DFT results

- Ge2BiSbTe5 [R3m], Hf substituting for Bi, 1 in 4: rVV10 substitution energy -0.8 eV
- Sn2GeS2Se3Te, free-standing 2D crystal: HSE06 (remark: doubtful: this k-mesh is coarse for a metal) work function φ 5.4 eV